ScHf in P-6m2, (20-23) slab; DFT (r2SCAN); surface energy per unit area: 1.7 J m-2
K2Hg in P6_3/mmc, (11-22) slab; r²SCAN+rVV10; surface energy per unit area: 0.1 J m-2
LiAlGeO4 in P4_122, (210) slab; DFT (r2SCAN); surface energy per unit area: 1.5 J m-2
Ta3B4As2 in Immm, (001) slab; DFT (r2SCAN); surface energy per unit area: 0.2 J m-2
Li2Ta5Ru3Ir3Al2Sn3 in C2, (110) slab; DFT (r2SCAN) (remark: may be polar); surface energy per unit area: 2.2 J m-2
BaSrZrTiN4 in P4mm, (110) surface; DFT (r2SCAN); surface energy per unit area: 1.3 J m-2
Ra(NO3)2 in P-1, (011) surface; r²SCAN+rVV10; surface energy per unit area: 0.2 J m-2
NdVO4 in P2_1/c, (130) slab; DFT (r2SCAN); surface energy per unit area: 0.7 J m-2